First-principles data

Task: estimate the DFT-r2SCAN result for BaSrCu2Se2F2 (space group P4mm).
Answer: mean longitudinal polar phonon 28 meV

Q: What does r²SCAN+rVV10 and r²SCAN give for In2S3 (space group P61)?
A: The mean longitudinal polar phonon is 33 meV.

Task: estimate the DFT-r2SCAN result for chalcopyrite BeSnP2.
Answer: mean longitudinal polar phonon 42 meV

Q: What does r²SCAN+rVV10 and r²SCAN give for vacancy-ordered double perovskite Rb2PdBr6?
A: The mean longitudinal polar phonon is 11 meV.

Task: estimate the r²SCAN+rVV10 and r²SCAN result for Mg4TeSe3 (space group R3m).
Answer: mean longitudinal polar phonon 41 meV

Q: What does DFT-r2SCAN give for La2YSbO7 (space group Imma)?
A: The mean longitudinal polar phonon is 60 meV.

Q: What does DFT-r2SCAN give for α-CaSiN2?
A: The mean longitudinal polar phonon is 67 meV.

Task: estimate the DFT-r2SCAN result for PdSe (space group P4_2/mbc).
Answer: mean longitudinal polar phonon 15 meV

Q: What does DFT-r2SCAN give for La2ScSbO7 (space group Imma)?
A: The mean longitudinal polar phonon is 64 meV.

Q: What does DFT-r2SCAN give for AgScZrS4 (space group Imma)?
A: The mean longitudinal polar phonon is 36 meV.

Task: estimate the DFT-r2SCAN result for cubic perovskite NdAlO3 (space group Pm-3m).
Answer: mean longitudinal polar phonon 65 meV

Task: estimate the DFT-r2SCAN result for AgCuAl2Se4 (space group I-42m).
Answer: mean longitudinal polar phonon 39 meV